Calculated properties

sulphohalite (Na6(SO4)2ClF), electrons as charge carriers
functional: HSE06+SOC
(S²σ/τ)_max at T = 300 K: 3.1 ×10¹⁰ W/(m K² s)
(S²σ/τ)_max at T = 600 K: 8.6 ×10¹⁰ W/(m K² s)
(S²σ/τ)_max at T = 900 K: 15 ×10¹⁰ W/(m K² s)

Fe1 Ga1 Mn2 O6 (P1), at 600 K
functional: r²SCAN+U
50% quantile of the κ_L-weighted phonon frequency distribution for a 100 nm grain size: 100 cm-1
90% quantile of the κ_L-weighted phonon frequency distribution for a 100 nm grain size: 280 cm-1